In in the Mo Σ17 (530)[001] symmetric tilt GB (bcc), one solute atom per 0.87 nm² by PBEsol (remark: the same calculation in r2SCAN missed its lab check) => segregation energy at the most stable site, relative to a substitutional site in bulk Mo (negative = favorable segregation) -0.74 eV